Simulation summary

r²SCAN on r²SCAN+rVV10 geometries predicts that an O atom (in CO; bonded to C) of the adsorbed product of the step Ru(dmbd)(CO)3 → Ru(dmbd)(CO)2* + CO* (dmbd = 2,3-dimethylbutadiene) on bare Co(0001) (coverage 1.19 per nm²) (remark: the product may have lower forms) has an O Bader charge (ground state) of -1.10 e, a Bader charge of O with the core hole (hole charge included) of -0.73 e, a ground-state spin moment localized on O of -0.11 μ_B, a m_spin at the O site (core hole present) of -0.04 μ_B and an adsorbate's uptake of Bader electrons in response to core ionisation (overstates the charge transfer) of 0.98.

r²SCAN predicts that the Ag_Al defect in sapphire (Al2O3) (charge -2, atom: O with 3 Al at 1.77 to 1.86 Å and 1 Ag at 2.08 Å, 2.1 Å from the defect) has a net Bader charge on O in the ground state of -1.59 e and a defect-induced change in the Bader charge on oxygen of 0.08 e.

r²SCAN predicts that migration of the O interstitial in Ti [P6_3/mmc] (rate-limiting transition state for 3D diffusion, O adjacent to 4 Ti) has a QTAIM atomic charge q(O) of -1.39 e and a V_Bader(O) of 11.0 Å3.

r²SCAN on r²SCAN+rVV10 geometries predicts that a surface O atom (bonded to H and 2 Hf; 0.1 Å below the adsorbate-free surface's top heavy atom) beside reacted HF (split into F (on Hf) and H (on O)) on fluorinated m-HfO2(001) with 7.6 bridging F/nm² (at a coverage of 0.95/nm²) (remark: one of several forms of this termination; the surface is metastable, as it has a lower form; other products may be lower) has an O Bader charge (ground state) of -1.31 e and a Bader charge of O with the core hole (hole charge included) of -0.82 e.

r²SCAN predicts that the (S_O–As_Si) defect complex in quartz (O2Si) [P3_221] (charge +1, atom: O with 1 Si at 1.68 Å and 1 As at 1.69 Å, 1.7 Å from the defect) has a net Bader charge on O in the ground state of -1.32 e and a defect-induced change in the Bader charge on oxygen of 0.30 e.

r²SCAN gives the (H_i–Zn_In) defect complex in c-In2O3 (charge state 0, at the In site coordinated by 6 O at 2.13–2.23 Å) an average net Bader charge of 2 oxygen atoms at a distance of 3.6 Å from the defect centre of -1.29 e, an In Bader charge (one atom, 4.0 Å from the defect center) of 1.94 e, an O Bader charge (one atom, 4.0 Å from the defect center) of -1.29 e and an average net Bader charge of 2 oxygen atoms at a distance of 4.1 Å from the defect centre of -1.29 e.

r²SCAN on r²SCAN+rVV10 geometries gives a surface O atom (bonded to H and Ga, and to Si of the adsorbate; 1.1 Å below the adsorbate-free surface's top heavy atom) beside intact adsorbed SiH(NMe2)3 on amorphous InGaZnO4 surface at a coverage of 6.9 OH per nm² (at a coverage of 0.86/nm²) (remark: one small patch, and a learned potential made the glass; the surface is metastable, as it has a lower form; at best metastable, as a reacted form is lower) an O Bader charge (ground state) of -1.38 e and a Bader charge of O with the core hole (hole charge included) of -1.05 e.

r²SCAN gives an O atom (bonded to 2 Hf at 2.07 to 2.25 Å and 2 Zr at 2.20 to 2.28 Å; 3.7 Å into the orthorhombic Hf0.5Zr0.5O2 from the electrode's outer plane that the polarization points towards) in a stack of orthorhombic Hf0.5Zr0.5O2 sandwiched between two TiN(111) electrodes with 5.6 extra O/nm² (remark: one small model of the interface; the oxide has a head-to-head domain wall) an O Bader charge (ground state) of -1.39 e.

r²SCAN gives S on O's site next to interstitial Zn in wurtzite ZnO [P63mc] (charge +2) an O Bader charge (one atom, 3.2 Å from the defect center) of -1.28 e, a Zn Bader charge (one atom, 3.2 Å from the defect center) of 1.22 e, an average net Bader charge of 2 zinc atoms at a distance of 3.7 Å from the defect centre of 1.26 e and an O Bader charge (one atom, 3.9 Å from the defect center) of -1.27 e.

r²SCAN gives an extra O atom in amorphous TiN (in one cell, at the highest saddle of the easiest endless path, with nearby atoms Ti 1.90, Ti 1.95, Ti 1.97, Ti 2.13 Å away) (remark: a learned potential made the glass) a Bader charge Q_B of oxygen of -1.21 e, an estimated oxygen partial volume v_O of 6.4 Å3 and a Δr_max over all host atoms (found for N) of 0.47 Å.

r²SCAN on r²SCAN+rVV10 geometries gives a surface O atom (bonded to 2 H and Zr; donating an H bond to O; level with the surface's top heavy atom; one of 3 alike) of hydroxylated monoclinic ZrO2(-111), with 2.3 terminal OH, 2.3 bridging OH and 2.3 H2O per nm² an O Bader charge (ground state) of -1.33 e and a Bader charge of O with the core hole (hole charge included) of -0.89 e.

r²SCAN on r²SCAN+rVV10 geometries gives an O atom (in CO; bonded to C) of reacted CO2 (split into O (on Al and Ni) and CO (on Ni)) on clean (110) surface of NiAl (at a coverage of 1.08/nm²) (remark: other products may be lower) an O Bader charge (ground state) of -1.14 e, a Bader charge of O with the core hole (hole charge included) of -0.72 e and an adsorbate's uptake of Bader electrons in response to core ionisation (overstates the charge transfer) of 0.96.

r²SCAN gives an added oxygen atom in amorphous Ta2N (in one simulation cell, at the energetically most favorable site, 1.99, 2.14 and 2.36 Å from neighboring Ta atoms) (remark: a most stable site has a host atom moved to another place, and a lower one may have been missed; a learned potential made the glass) a Bader charge Q_B of oxygen of -1.27 e, an estimated oxygen partial volume v_O of 9.1 Å3 and a Δr_max over all host atoms (found for N) of 2.51 Å.

r²SCAN gives Y on Ti's site next to interstitial H in anatase TiO2 [I41/amd] (charge 0, atom: O with 1 H at 0.97 Å, 2 Ti at 2.15 to 2.16 Å and 1 Y at 2.29 Å, 1.0 Å from the defect) a net Bader charge on O in the ground state of -1.35 e and a defect-induced change in the Bader charge on oxygen of -0.19 e.

r²SCAN gives the (Va_Ge–F_O) defect complex in rutile GeO2 (net charge -3 e) an O Bader charge (one atom, 3.0 Å from the defect center) of -1.27 e, a Ge Bader charge (one atom, 3.2 Å from the defect center) of 2.55 e, an average net Bader charge of 3 oxygen atoms at a distance of 3.5 Å from the defect centre of -1.30 e, a Ge Bader charge (one atom, 3.5 Å from the defect center) of 2.58 e and a Ge Bader charge (one atom, 4.3 Å from the defect center) of 2.57 e.

r²SCAN predicts that the (O_i–O_i) defect complex in ordered Hf0.5Zr0.5O2 [Pc] (polar orthorhombic host with alternating hafnium and zirconium (001) planes, +2 charge state, on two oxygen sites, one with 2 Hf neighbors at 2.04–2.13 Å and 1 Zr at 2.17 Å, one with 2 Zr at 2.04–2.16 Å and 1 Hf at 2.13 Å) has an O Bader charge (one atom, 1.3 Å from the defect center) of -0.66 e, an O Bader charge (one atom, 1.5 Å from the defect center) of -0.67 e, an O Bader charge (one atom, 1.8 Å from the defect center) of -0.72 e, a Hf Bader charge (one atom, 2.3 Å from the defect center) of 2.62 e, a Zr Bader charge (one atom, 2.3 Å from the defect center) of 2.66 e and a Hf Bader charge (one atom, 2.4 Å from the defect center) of 2.63 e.

r²SCAN gives the (H_i–Va_Y) defect complex in cubic O3Y2 (charge state -2, at the Y site coordinated by 6 O at 2.25–2.33 Å) an O Bader charge (one atom, 1.6 Å from the defect center) of -1.45 e, an O Bader charge (one atom, 2.2 Å from the defect center) of -1.42 e, an O Bader charge (one atom, 2.8 Å from the defect center) of -1.43 e, an average net Bader charge of 2 oxygen atoms at a distance of 2.9 Å from the defect centre of -1.42 e, an Y Bader charge (one atom, 3.2 Å from the defect center) of 2.19 e and an O Bader charge (one atom, 3.2 Å from the defect center) of -1.43 e.

r²SCAN on r²SCAN+rVV10 geometries gives an O atom (bonded to H and C, and to Ti of the surface) of intact adsorbed tBuCOOH on bare TiN(100) (coverage 0.86 per nm²) (remark: at best metastable, as a reacted form is lower) an O Bader charge (ground state) of -1.16 e, a Bader charge of O with the core hole (hole charge included) of -1.02 e and an adsorbate's uptake of Bader electrons in response to core ionisation (overstates the charge transfer) of 0.55.

r²SCAN predicts that O on C's site next to P on C's site in 4H-SiC [P63mc] (4H polytype, charge +1, on the C site with 4 Si at 1.89 Å, atom: O with 2 Si at 1.68 to 1.69 Å, part of the defect) has a net Bader charge on O in the ground state of -1.66 e.

r²SCAN on r²SCAN+rVV10 geometries gives an O atom (bonded to H and C) of intact adsorbed tBuCOOH on bare Cu(111) (coverage 1.14 per nm²) an O Bader charge (ground state) of -1.21 e, a Bader charge of O with the core hole (hole charge included) of -0.82 e and an adsorbate's uptake of Bader electrons in response to core ionisation (overstates the charge transfer) of 0.57.

r²SCAN on r²SCAN+rVV10 geometries predicts that an O atom (in C3CoNO4; bonded to C; one of 3 alike) of reacted Co(CO)3(NO) (inserted into a surface Si-Si bond) on H/Si(100)-(2×1) (1 ML, one H per dimer atom) (at a coverage of 0.85/nm²) (remark: other products may be lower; less sure, as electrons probably drifted into a level that the hole pulls down) has a Bader charge of O with the core hole (hole charge included) of -0.68 e and an adsorbate's uptake of Bader electrons in response to core ionisation (overstates the charge transfer) of 0.34.

r²SCAN gives an O atom (bonded to 4 Zr at 2.06 to 2.61 Å; 4.3 Å into the monoclinic ZrO2(010) from the electrode's outer plane) in a stack of (010)-oriented monoclinic ZrO2 between two (001)-oriented TiN electrodes (remark: one small model of the interface; the stack has a lower, rebuilt form; the stack's own moments are left out) an O Bader charge (ground state) of -1.35 e.

r²SCAN predicts that the (Nb_Sn–In_Sn) defect complex in tetragonal rutile O2Sn (net charge 0 e) has an average net Bader charge of 2 oxygen atoms at a distance of 1.4 Å from the defect centre of -1.21 e, an average net Bader charge of 4 oxygen atoms at a distance of 2.6 Å from the defect centre of -1.27 e, an average net Bader charge of 2 oxygen atoms at a distance of 3.4 Å from the defect centre of -1.27 e, an average net Bader charge of 2 oxygen atoms at a distance of 3.5 Å from the defect centre of -1.29 e, an average net Bader charge of 2 oxygen atoms at a distance of 3.9 Å from the defect centre of -1.29 e and an average net Bader charge of 2 tin atoms at a distance of 4.8 Å from the defect centre of 2.58 e.

r²SCAN on r²SCAN+rVV10 geometries gives a surface O atom (bonded to Ir, and to C and Al of the adsorbate; 0.9 Å above the adsorbate-free surface's top heavy atom) beside reacted AlMe2Cl (split into CH3AlCl (on Ir and O) and CH3 (on O)) on O-covered Ir(111) (0.25 ML, fcc sites, 2×2) (at a coverage of 0.98/nm²) (remark: other products may be lower) an O Bader charge (ground state) of -1.26 e and a Bader charge of O with the core hole (hole charge included) of -0.79 e.

r²SCAN on r²SCAN+rVV10 geometries gives an O atom (in C2H3O2; bonded to C, and to Ga of the surface; one of 2 alike) of reacted acetic acid (split into C2H3O2 (on Ga) and H (on N)) on clean (10-10) surface of GaN (at a coverage of 1.01/nm²) (remark: other products may be lower) an O Bader charge (ground state) of -1.24 e, a Bader charge of O with the core hole (hole charge included) of -0.72 e, an adsorbate's uptake of Bader electrons in response to core ionisation (overstates the charge transfer) of 0.21 and a spread of the O 1s initial-state shifts across like atoms (highest minus lowest) of 0.10 eV.

r²SCAN on r²SCAN+rVV10 geometries gives a surface O atom (bonded to H and 5 Mg; donating an H bond to Cl; 0.1 Å above the adsorbate-free surface's top heavy atom) beside reacted HCl (split into Cl (on Mg) and H (on O)) on clean (100) surface of MgO (at a coverage of 0.71/nm²) (remark: other products may be lower) an O Bader charge (ground state) of -1.58 e and a Bader charge of O with the core hole (hole charge included) of -0.96 e.

r²SCAN gives N on O's site in ZrSiO4 [I41/amd] (charge -1) an average net Bader charge of 2 oxygen atoms at a distance of 3.1 Å from the defect centre of -1.49 e, a Si Bader charge (one atom, 3.3 Å from the defect center) of 3.19 e, an O Bader charge (one atom, 3.4 Å from the defect center) of -1.49 e and an average net Bader charge of 3 oxygen atoms at a distance of 4.2 Å from the defect centre of -1.49 e.

r²SCAN on r²SCAN+rVV10 geometries gives an O atom (bonded to 3 Mo of the surface) of reacted SOCl2 (split into S (on Mo), O (on Mo) and 2 × Cl (on Mo)) on clean Mo(110) surface (at a coverage of 0.89/nm²) (remark: other products may be lower) an O Bader charge (ground state) of -1.10 e, a Bader charge of O with the core hole (hole charge included) of -0.76 e and an adsorbate's uptake of Bader electrons in response to core ionisation (overstates the charge transfer) of 0.68.

r²SCAN on r²SCAN+rVV10 geometries predicts that an O atom (in O3Ru; bonded to Ru, and to Si of the surface) of reacted RuO4 (split into O3Ru (on Ni and Si) and O (on Si)) on bare NiSi(010), in the setting Pnma, whose b is the shortest axis (coverage 0.89 per nm²) (remark: the thin slab distorts; the surface is metastable, as it has a lower form; other products may be lower) has an O Bader charge (ground state) of -1.28 e, a Bader charge of O with the core hole (hole charge included) of -0.84 e and an adsorbate's uptake of Bader electrons in response to core ionisation (overstates the charge transfer) of 0.70.

r²SCAN on r²SCAN+rVV10 geometries predicts that an O atom (bonded to C, and to Ru of the surface) of intact adsorbed EtCOOH on Ru(0001) surface with a 1/4 ML p(2×2) oxygen adlayer in hcp hollow sites (at a coverage of 0.99/nm²) has an O Bader charge (ground state) of -1.21 e, a Bader charge of O with the core hole (hole charge included) of -0.74 e and an adsorbate's uptake of Bader electrons in response to core ionisation (overstates the charge transfer) of 0.51.

r²SCAN gives an O atom (bonded to 2 Si at 1.59 to 1.64 Å with an angle of 143°; 3.4 Å into the amorphous SiO2 from the electrode's outer plane) in a stack of amorphous HfO2/amorphous SiO2 stack sandwiched between TiN(001) electrodes with 1.7 additional oxygen atoms/nm² (remark: one small model of the interface) an O Bader charge (ground state) of -1.68 e and a number of screening electrons drawn onto the core-hole atom in states within roughly 1 eV of the Fermi energy of 0.00.

r²SCAN on r²SCAN+rVV10 geometries gives a surface O atom (bonded to Ta, and to Al of the adsorbate; 1.2 Å below the adsorbate-free surface's top heavy atom) beside the adsorbed product of the step O-H* + AlMe3 → O-AlMe2* + CH4 on amorphous Ta2O5 with 4.7 OH per nm² (coverage 0.79 per nm²) (remark: one small patch, and a learned potential made the glass; the surface is metastable, as it has a lower form; the product may have lower forms) an O Bader charge (ground state) of -1.27 e and a Bader charge of O with the core hole (hole charge included) of -0.76 e.